Task: estimate the GGA-PBEsol result for scandium tantalate in P-1 (+1.5% [100] uniaxial strain).
Answer: cell volume per atom 10.9 A^3/atom

Task: estimate the MACE-MPA-0 (machine-learned potential) result for ScPb2NbO6 in Pmm2 (-2% (010) biaxial strain).
Answer: cell volume per atom 14.1 A^3/atom

Q: What does GGA-PBEsol give for delta-yttrium dihydride in Fm-3m (remark: without LO-TO splitting)?
A: The maximum zone-center phonon frequency (no LO-TO splitting) is 1115 1/cm.

Task: estimate the GGA-PBEsol result for TlYS2 in R-3m.
Answer: cell volume per atom 25.0 A^3/atom